Simulation summary

According to rev-vdW-DF2, (CH3)3CN* → CH3C(CH2)(CH3)N* + H* on Mo(110) has a carbon-hydrogen distance in the activated complex (bond being broken) of 1.56 Å, a rigid-slab imaginary frequency at the first-order saddle point, given as a positive number of 1014 1/cm, a net Bader charge of the adsorbate at the transition state of -1.20 e and a ΔZPE‡ (forward) of -0.18 eV. According to rev-vdW-DF2, CH3* → CH2* + H* on Rh(111) has a carbon-hydrogen distance in the activated complex (bond being broken) of 1.58 Å, a rigid-slab imaginary frequency at the first-order saddle point, given as a positive number of 795 1/cm, a net Bader charge of the adsorbate at the transition state of -0.20 e and a ΔZPE‡ (forward) of -0.12 eV. At the rev-vdW-DF2 level, C6H6_ad + O_ad → cyclo[CCHCHCHCHCH]_ad + OH_ad on Ir(211) shows a carbon-hydrogen distance in the activated complex (bond being broken) of 1.48 Å, a transition-state H–O distance for the bond being formed of 1.30 Å, a rigid-slab imaginary frequency at the first-order saddle point, given as a positive number of 1776 1/cm, a net Bader charge of the adsorbate at the transition state of -0.83 e and a ΔZPE‡ (forward) of -0.21 eV. At the rev-vdW-DF2 level, the reaction tmeda* + O* → CH3N(CH3)CH2CHN(CH3)CH3* + OH* on Ni(111) (tmeda: tetramethylethylenediamine) shows a carbon-hydrogen distance in the activated complex (bond being broken) of 1.45 Å, a transition-state H–O distance for the bond being formed of 1.23 Å, a rigid-slab imaginary frequency at the first-order saddle point, given as a positive number of 1404 1/cm, a net Bader charge of the adsorbate at the transition state of -0.78 e and a ΔZPE‡ (forward) of -0.16 eV.